DFT results

Q: What does LDA give for antiperovskite ZnCo3C (keeping the MgCo3C lattice)?
A: The near-Fermi-level density of states (DOS, window half-width ≈ 0.2 eV) is 0.872 states/eV per atom, the spin polarisation near the Fermi level is -41.08 % and the largest on-site spin moment is 0.295 μB.

Task: estimate the PBE result for rhombohedral In2Al2O3S3 (R3, #146) (pressure: 5 GPa).
Answer: near-Fermi-level density of states (DOS, window half-width ≈ 0.2 eV) 0.158 states/eV per atom